{"formula": "substrate-free ZrO2 film 6 cation layers thick, cut parallel to the (111) plane of the monoclinic P21/c crystal", "case": "no adsorbates", "xc": "one-shot HSE06 on r2SCAN+rVV10 orbitals and geometries", "remark": "not checked against measurements; the k-mesh can miss a band edge", "ionisation energy I (mean of top and bottom faces) [eV]": 7.86, "electron affinity referenced to the mean vacuum level of the two surfaces [eV]": 2.52, "theoretical band gap (counting any surface states) [eV]": 5.35}
{"formula": "substrate-free Hf0.5Zr0.5O2 film 8 cation layers thick, cut parallel to the (-101) plane of the monoclinic P21/c crystal", "case": "Hf and Zr ordered on alternate planes, bare slab biaxially strained by +1.5%", "xc": "HSE06 on r2SCAN+rVV10 geometries", "remark": "this method missed its lab check; the k-mesh can miss a band edge", "mean bulk-based ionization potential (IP) of the top and bottom surfaces [eV]": 7.27}
{"formula": "a free-standing (100) film of 6 cation layers cut from antipolar orthorhombic (Pbca) HfO2", "case": "indexed on a 10.0 × 5.2 × 5.0 Å cell, with 4 H2O taken up on each face per 26 Å² cell", "xc": "one-shot HSE06 on r2SCAN+rVV10 orbitals and geometries", "remark": "not checked against measurements; some molecules are loosely bound and turn easily; sensitive to the arrangement of H; the k-mesh can miss a band edge", "ionisation energy I (mean of top and bottom faces) [eV]": 8.65, "electron affinity referenced to the mean vacuum level of the two surfaces [eV]": 2.41, "theoretical band gap (counting any surface states) [eV]": 6.24}